Formula; System; Method; Remark; Result
amorphous HfO2 with 6.7 OH per nm²; "reaction [C6H6N]* + GaCl3 → Cl* + [C6H6N]GaCl2 at a full inhibitor layer of aniline (bound by aniline + OH* → C6H6N* + H2O; 4.2 per nm²), less one molecule per cell,, 1.19 nm² cell, gas at 10 Pa"; transition-state theory on ωB97M-V//r²SCAN+rVV10; "not checked against measurements; from a constrained structure, not a true saddle; in the adsorbed product the ligand only bridges to the surface; one patch of a glass that a learned potential made; with estimated vibrations"; "log10 of the net rate per site in s⁻¹, ignoring competing reactions (150 °C) 4.2; log10 of the net rate per site in s⁻¹, ignoring competing reactions (250 °C) 4.2; log10 of the net rate per site in s⁻¹, ignoring competing reactions (350 °C) 4.1"
pristine TiN(100); "reaction [C6H5O3P]H* + Ru(EtCp)2 → [C6H5O3P]Ru(EtCp)* + EtCpH (Ru(EtCp)2 = bis(ethylcyclopentadienyl)ruthenium) at a full inhibitor layer of phenylphosphonic acid (bound by PhPO3H2 → PC6H6O3* + ½ H2; 4.5 per nm²), at a gas pressure of 10 Pa, in a 1.78 nm² simulation cell"; transition-state theory on r²SCAN+rVV10; "not checked against measurements; from a constrained structure, not a true saddle; its electronic state is in doubt; the final products' energy is unknown; with estimated vibrations"; "log10 of the net rate per site in s⁻¹, ignoring competing reactions (150 °C) -76.2; log10 of the net rate per site in s⁻¹, ignoring competing reactions (250 °C) -61.8; log10 of the net rate per site in s⁻¹, ignoring competing reactions (350 °C) -52.0"
amorphous WO3 with 4.1 × 10¹⁴ OH/cm² (model of W native oxide); "reaction O-H* + HfCl4 → O-HfCl3* + HCl at a full inhibitor layer of trimethoxy(propyl)silane (bound by Si(nPr)(OMe)3 + H* → SiC5H13O2* + CH4O; 2.0 per nm²), at a gas pressure of 10 Pa, in a 1.46 nm² simulation cell"; transition-state theory on rev-vdW-DF2//r²SCAN+rVV10; "not checked against measurements; a higher saddle may lie on the way; an unconfirmed saddle; one patch of a glass that a learned potential made; with estimated vibrations"; "log10 of the net rate per site in s⁻¹, ignoring competing reactions (150 °C) -8.7; log10 of the net rate per site in s⁻¹, ignoring competing reactions (250 °C) -7.2; log10 of the net rate per site in s⁻¹, ignoring competing reactions (350 °C) -6.1"
clean Ru(0001); "reaction Ru(tmm)(CO)3 → C7H5O3Ru* + H* (by C-H scission; Ru(tmm)(CO)3 = tricarbonyl(trimethylenemethane)ruthenium) at a full inhibitor layer of CF3C2H4SH (bound by CF3C2H4SH → C3H4SF3* + ½ H2; 5.7 per nm²), at a gas pressure of 10 Pa, in a 1.57 nm² simulation cell"; transition-state theory on r²SCAN+rVV10; "not checked against measurements; a surface atom is drawn up, over an unknown barrier; from a constrained structure, not a true saddle; the final products' energy is unknown; with estimated vibrations"; "log10 of the net rate per site in s⁻¹, ignoring competing reactions (150 °C) -84.3; log10 of the net rate per site in s⁻¹, ignoring competing reactions (250 °C) -68.4; log10 of the net rate per site in s⁻¹, ignoring competing reactions (350 °C) -57.6"
clean Cu(111); "reaction [C4H9S]* + SiH(NMe2)3 → NMe2* + [C4H9S]SiH(NMe2)2 (SiH(NMe2)3 = tris(dimethylamino)silane) at a full inhibitor layer of butanethiol (bound by BuSH → C4H9S* + ½ H2; 6.1 per nm²), less one molecule per cell,, at a gas pressure of 10 Pa, in a 1.48 nm² simulation cell"; transition-state theory on optB88-vdW//r²SCAN+rVV10; "not checked against measurements; from a constrained structure, not a true saddle; the final products' energy is unknown; with estimated vibrations"; "log10 of the net rate per site in s⁻¹, ignoring competing reactions (150 °C) -36.4; log10 of the net rate per site in s⁻¹, ignoring competing reactions (250 °C) -29.9; log10 of the net rate per site in s⁻¹, ignoring competing reactions (350 °C) -25.4"
methylated amorphous SiO2 (a model of SiOCH), with 2.8 Si-CH3 and 1.4 OH per nm²; reaction O-H* + Si(NCO)4 → O-Si(NCO)3* + HNCO, 1.45 nm² cell, gas at 10 Pa; transition-state theory on r²SCAN+rVV10; "this method missed its lab check on sticking probabilities; one patch of a glass that a learned potential made; the slab may have a lower form"; "log10 of the net rate per site in s⁻¹, ignoring competing reactions (150 °C) -9.0; log10 of the net rate per site in s⁻¹, ignoring competing reactions (250 °C) -7.8; log10 of the net rate per site in s⁻¹, ignoring competing reactions (350 °C) -7.0; log10 of the net rate per site in s⁻¹, ignoring competing reactions (450 °C) -6.4"
Ge(100)-(2×1), with one H on each dimer atom; reaction Ge-H* + MoOCl4 → Ge-MoOCl3* + HCl, 1.28 nm² cell, gas at 10 Pa; transition-state theory on HSE06-D3(BJ)//r²SCAN+rVV10; "r2SCAN+rVV10 missed its lab check on sticking probabilities; an electron probably moves on adsorption; its electronic state is in doubt; the path was followed in a higher electronic state; with estimated vibrations"; "log10 of the net rate per site in s⁻¹, ignoring competing reactions (150 °C) 1.8; log10 of the net rate per site in s⁻¹, ignoring competing reactions (250 °C) 2.2; log10 of the net rate per site in s⁻¹, ignoring competing reactions (350 °C) 1.9; log10 of the net rate per site in s⁻¹, ignoring competing reactions (450 °C) 1.6"
clean W(110); "reaction TaCl5 → TaCl4* + Cl* at a full inhibitor layer of aniline (bound by aniline → C6H6N* + ½ H2; 2.7 per nm²), at a gas pressure of 10 Pa, in a 1.48 nm² simulation cell"; transition-state theory on r²SCAN+rVV10; "not checked against measurements; an unconfirmed saddle; the product can fall back, so it assumes a further step that takes 1 s; with estimated vibrations"; "log10 of the net rate per site in s⁻¹, ignoring competing reactions (250 °C) -1.9; log10 of the net rate per site in s⁻¹, ignoring competing reactions (400 °C) -4.7; log10 of the net rate per site in s⁻¹, ignoring competing reactions (550 °C) -6.3"
hydroxylated monoclinic ZrO2(-111), with 4.5 bridging OH per nm², carrying the product of O-H* + RuCpEt(CO)2 → O-RuEt(CO)2* + CpH; reaction RuEt(CO)2* + H2 → RuH(CO)2* + C2H6, at a gas pressure of 10 Pa, in a 1.33 nm² simulation cell; transition-state theory on ωB97M-V//r²SCAN+rVV10; "not checked against measurements; a higher saddle may lie on the way; the reference surface relaxed to a lower form"; "log10 of the net rate per site in s⁻¹, ignoring competing reactions (150 °C) -3.9; log10 of the net rate per site in s⁻¹, ignoring competing reactions (250 °C) -2.8; log10 of the net rate per site in s⁻¹, ignoring competing reactions (350 °C) -2.0; log10 of the net rate per site in s⁻¹, ignoring competing reactions (450 °C) -1.4"
Mo(110), with half a layer of O in threefold hollows (2×1); "reaction Ru(tmm)(CO)3 → RuC6H6O2* + CO* (Ru(tmm)(CO)3 = tricarbonyl(trimethylenemethane)ruthenium) at a full inhibitor layer of aniline (bound by aniline → C6H6N* + ½ H2; 3.9 per nm²), 1.82 nm² cell, gas at 10 Pa"; transition-state theory on optB88-vdW//r²SCAN+rVV10; "not checked against measurements; a higher saddle may lie on the way; from a constrained structure, not a true saddle; the inhibitors move aside, over an unknown barrier; the product can fall back, so it assumes a further step that takes 1 s; with estimated vibrations"; "log10 of the net rate per site in s⁻¹, ignoring competing reactions (150 °C) -34.8; log10 of the net rate per site in s⁻¹, ignoring competing reactions (250 °C) -31.1; log10 of the net rate per site in s⁻¹, ignoring competing reactions (350 °C) -28.5"